DFT results

## GeS₂ in the amorphous state, one Xe atom, one amorphous cell, at the diffusion path's bottleneck, nearest atom 2.1 Å from its center in the gas-free matrix, minimum penetrant–matrix distance Xe–S 3.35 Å
r²SCAN+rVV10 results
remark: a learned potential made the glass; bonds of the glass change; the top is approximate, as no saddle converged
length of the hop over the barrier: 4.2 Å
largest net move of an atom of the glass in the hop over the barrier: 0.5 Å
barrier of that single hop from its shallower side (at coarser settings): 0.35 eV
barrier of that single hop from its deeper side (at coarser settings): 0.59 eV